Simulation summary

Task: estimate the GW (G₀W₀@r2SCAN) result for orthorhombic Li2H4O2BrI (Pmm2) (+1% strain along the [001] axis, no transverse cell relaxation).
Answer: theoretical E_g (direct) 6.460 eV

Task: estimate the LDA+SOC result for cubic Ba-Ca-Mg compound BaCa2Mg (Fm-3m) (remark: doubtful).
Answer: mean carrier speed at the Fermi energy 2.987 10⁵ m/s